r2SCAN predicts that InAlSb2 in Cm (+0.5% biaxial strain in the (100) plane) has a DOS within ~0.2 eV of E_F of 0.408 states/eV per atom.
LDA predicts that BiTaSe4 in P-6m2 has a DOS within ~0.2 eV of E_F of 0.763 states/eV per atom.
r2SCAN predicts that Cs2InBiCl6 in P4/mmm (remark: doubtful) has a DOS within ~0.2 eV of E_F of 0.165 states/eV per atom.
PBEsol gives Li2AuGe in F-43m (at 4.5 GPa) a DOS within ~0.2 eV of E_F of 0.241 states/eV per atom and a Fermi velocity averaged over the Fermi surface of 10.16 10⁵ m/s.
WC gives VMoGeSi3 in Amm2 (P = 4.5 GPa) a DOS within ~0.2 eV of E_F of 0.364 states/eV per atom.
r2SCAN gives C2Si3 in Imm2 a DOS within ~0.2 eV of E_F of 0.293 states/eV per atom.
r2SCAN gives AuCu3-type ScIn3 in Pm-3m (under uniaxial strain of -3.6% in the [111] direction) a DOS within ~0.2 eV of E_F of 0.452 states/eV per atom and an axial stress under uniaxial loading (tensile positive) of -2.991 GPa.
PBE gives LiWO3 in R-3c a DOS within ~0.2 eV of E_F of 0.281 states/eV per atom, an arithmetic mean of the Voigt and Reuss shear moduli of 90.61 GPa, an aggregate Young's modulus Y (VRH) of 224.1 GPa, an elastic stiffness constant C11 of 259.9 GPa, an elastic stiffness constant C12 of 44.17 GPa and an elastic stiffness constant C13 of 107.0 GPa.